Computed values

[DFT-LDA] Ag3NbS2Se2 (space group Cmm2, #35): theoretical largest gap near E_F = 1.331 eV, theoretical energy gap between occupied and unoccupied states = 1.331 eV
[vdW-DF3-opt1] CuHgSI (space group Pna2_1, #33): theoretical largest gap near E_F = 0.616 eV, theoretical energy gap between occupied and unoccupied states = 0.616 eV